DFT results

tetragonal CoPt5 (#123), same cell size and shape as CoAu5
functional: DFT-PBEsol
mean distance to the closest neighbouring atom: 2.769 Å
average distance from the Pt site to its 12 nearest neighbors: 2.844 Å